r²SCAN gives In4SbAs2P (Cm) (1 + 1 superlattice) a density of 5.378 g/cm³, a mean nearest-neighbour (NN) spacing of 2.634 Å, an a of 16.18 Å, a b-axis length of 4.354 Å, a lattice parameter c of 7.539 Å and a cell angle beta (conventional cell) of 117.6 deg.